Simulation summary

Nb3AsP2 (Cm); PBEsol; formation energy from the elements -0.98 eV atom⁻¹
Cd3SeTe2 (I-4m2); SevenNet-0 (machine-learned potential); formation energy from the elements -0.53 eV atom⁻¹
lutetium niobate (LuNbO4) (P-4m2); optB86b-vdW (remark: doubtful: it includes the strain energy of another functional's geometry); formation energy from the elements -3.12 eV atom⁻¹
Nb2SiN (P4/mmm); PBEsol; formation energy from the elements -0.36 eV atom⁻¹
Ca2ScFe3O8 (P4/mmm); PBE+U; formation energy from the elements -2.51 eV atom⁻¹
TiMo3Fe8 (P3m1); PET-OMat-S (machine-learned potential); formation energy from the elements -0.07 eV atom⁻¹
MnNiO2 (Fd-3m); PBE (remark: not the ground state; doubtful); formation energy from the elements -0.81 eV atom⁻¹
Sr3ZrSn2O9 (Pmm2); vdW-DF-cx (remark: doubtful); formation energy from the elements -2.86 eV atom⁻¹